We ran r²SCAN on InAl2PAs2 (space group Immm) (on the lattice of GaAl2PAs2) (remark: without LO-TO splitting) and found that its top zone-centre optical mode is 323 cm-1.
We ran GGA-PBEsol on Mg2Ag6B (space group Fm-3m) (on the lattice of Mg2Pt6B) and found that its electrical resistivity at 300 K is 12.4 micro-ohm cm.